- SbS2 in C2/m: r2SCAN+rVV10 ΔEf -0.26 eV per atom
- Sn₄Cu₄La₇SrO₂₄ in Pm, #6: r2SCAN meta-GGA ΔEf -2.54 eV per atom